{"formula": "Na₂MgCl₂Br₂", "sg": "#65", "xc": "HSE06", "theoretical energy band gap [eV]": 5.80}
{"formula": "CdInGaGeN4", "sg": "I-4", "case": "-2% uniaxial strain along [100]", "xc": "SOGGA11-X", "theoretical energy band gap [eV]": 3.62}